r²SCAN+rVV10 shifted to the HSE06 gap gives BaP2S6 (C2/c) a direct absorption onset at α = 1 μm⁻¹ of 3.36 eV, a calculated absorption edge offset above E_g of 0.28 eV, a direct absorption onset at α = 10 μm⁻¹ of 3.88 eV, an α at 589 nm (direct transitions only) of 0.00 per μm and a maximum theoretical PV efficiency for a 0.5-micrometer-thick absorber (direct absorption only) of 1.8 %.

r2SCAN gives Y2CoGe6 (Amm2) an E_f of -0.47 eV atom⁻¹.